DFT results

According to r2SCAN+rVV10, GaP(110) (F-43m) on top of Rb₂S₃(100) (Cmc2₁) has an ideal work of separation of 0.64 J/m^2, a minimum atom–atom distance between film and substrate of 2.39 angstrom and a potential step due to the interface dipole of 1.12 eV. At the dielectric-dependent PBE0 level, 3C-SiC covered by amorphous Dy₀.₇Y₀.₃O₁.₅ (remark: a learned potential made the glass; this method failed its lab check; 4f levels left out) shows a calculated insulator band gap of 5.405 eV. At the r2SCAN with HSE06 band edges level, crystalline TaZrC2 on amorphous HfO2 (remark: a learned potential made the glass; doubtful) shows a p-type Schottky barrier of 4.108 eV. According to r2SCAN+rVV10 with HSE06 band edges, AlF₃(11-20) (R-3c) on Te(10-10) (P3₁21) has a valence-band edge of AlF₃ above that of Te of -9.13 eV and a conduction-band edge of AlF₃ above that of Te of 1.20 eV. According to r²SCAN, the NbRu–amorphous HfO₂ interface (remark: a learned potential made the glass; this method failed a lab check: effective work function on HfO₂) has an EWF of 3.907 eV. According to r2SCAN with hybrid band edges, GaN covered by amorphous La₀.₇Sr₀.₃O₁.₃₅ (remark: a learned potential made the glass; this method failed a lab check: barrier for electrons) has a conduction-band offset ΔEc (La₀.₇Sr₀.₃O₁.₃₅ minus GaN) of 1.568 eV. According to r2SCAN+rVV10, Au(001) on Mo2B(101) (CuAl2 structure) has an ideal work of separation of 3.43 J/m^2, a Wad (capped at 2γ_metal) of 2.79 J/m^2, an angle of contact of 0 deg and an interlayer distance at the interface of 1.80 angstrom. At the r2SCAN+rVV10 level, TiN(100) (Fm-3m) on top of Y₃Ge₄(001) (Cmcm) shows an ideal work of separation of 1.20 J/m^2, a minimum atom–atom distance between film and substrate of 2.43 angstrom and a contact potential difference V_CPD of -0.13 eV.